Calculated properties

formula	system	theory	remark	Ga 2p3/2 core ionization energy (relative to the vacuum level of the surface with no adsorbate, calibrated using one experimental peak) [eV]
pristine GaN(10-10)	surface Ga atom (bonded to 3 N, and to O of the adsorbate; level with the adsorbate-free surface's top heavy atom) beside intact adsorbed N2O, coverage 1.01 per nm²	PBEsol ΔSCF on r²SCAN+rVV10 geometries	its lab check passed, but had no case like this; its calibration, in a metal, may not carry over	1121.88